DFT results

Within r2SCAN+rVV10, Al5O6(BO3) (space group Cmc21) is found to have a net spin moment of 0.00 Bohr magnetons per atom.
Within B3LYP, C12Cd11N24V (space group C2/m, no. 12) (remark: the magnetic order is undecided) is found to have a site magnetic moment (max.) of 2.35 μB and a saturation magnetization of 0.05 T.
SnTi2 (space group P63/mmc, no. 194) was studied in r2SCAN meta-GGA, where its formation enthalpy equals -0.37 eV/atom.
Within r2SCAN+rVV10, 1T-chromium ditelluride (orbitals: Cr Te) is found to have a Cr s fraction of N(EF) for the isolated layer of 0.00 %, a Cr d contribution to the monolayer DOS at the Fermi level of 28 %, a Te s fraction of N(EF) for the isolated layer of 1 % and a relative Te p orbital weight at the Fermi energy of a free-standing single layer of 67 %.
Within r2SCAN meta-GGA, Al2GaMn (space group P42/mnm, no. 136) is found to have a site magnetic moment (max.) of 1.83 μB, a saturation magnetization of 0.00 T, an unsigned degree of spin polarisation at EF of 0.00 % and a ferromagnetic stabilization energy relative to the lowest competing magnetic order of -23 meV per magnetic atom.
spinel cadmium gallium oxide was studied in G0W0 from r2SCAN (with r2SCAN's spin-orbit coupling added), where its calculated direct QP gap (G₀W₀+SOC) equals 3.93 eV and its calculated G0W0+SOC direct–fundamental gap difference equals 0.12 eV.
The (20-1) surface of SbB3O6 (space group C2) was studied in r2SCAN meta-GGA, where its semilocal ionization energy equals 7.81 eV and its electron affinity at the semilocal level equals 3.35 eV.
Within HSE06, as a correction to r2SCAN+rVV10, the (10-10) surface of wurtzite AlN (space group P63mc) is found to have an ionisation energy calculated with HSE06 of 6.68 eV and an EA (HSE06, most stable surface) of 0.85 eV. Measurements on AlN (P63mc) find an ionisation energy of 9.5 eV (air-exposed epitaxial film, unchanged after sputter and anneal, synchrotron ARUPS) and an electron affinity of 1.9 eV.